Computed values

[DFT-PBEsol] (010)-oriented K2SrCd2O4 surface in C2/m, slab thickness = 5.6 Å: calculated smallest direct gap = 1.516 eV
[TM] CdZn4Se2Te3 in R3m: calculated smallest direct gap = 0.444 eV